Within r2SCAN, LiCdP (Pnma) is found to have a cell volume per atom of 18.8 Å^3/atom.

wurtzite-stannite Cu<sub>2</sub>ZnSiSe<sub>4</sub> was studied in Boltzmann equation in r2SCAN, where its Wigner coherence term as a fraction of the total lattice thermal conductivity at room temperature (r2SCAN, Boltzmann transport) equals 3 %, its average κ<sub>L</sub> (r2SCAN, 300 K) equals 4.9 W/m·K, its anisotropy factor κ<sub>lat</sub>(max)/κ<sub>lat</sub>(min) at room temperature from the BTE with the r2SCAN meta-GGA equals 1.26, its lattice thermal conductivity along the least conductive direction at room temperature (BTE, r2SCAN) equals 4.31 W/m·K and its r2SCAN BTE mode-averaged phonon linewidth normalized by frequency at room temperature equals 2.1 %.